First-principles data

* K2CdSnCl6 in R3: DFT-HSE06 theoretical direct gap Eg^dir 3.73 eV, theoretical band gap including spin-orbit coupling 3.17 eV, theoretical Eg^dir (with SOC) 3.71 eV